Simulation summary

Crystal, Space group, System, Functional, Remark, net spin magnetic moment per cell [μB], Largest atomic spin magnetic moment [μB]
In6AlP6Sb, "R3m, no. 160", "neutral V(In) center (site 3 of 6), 42-atom host supercell", PBE0, doubtful, 0.500, 0.072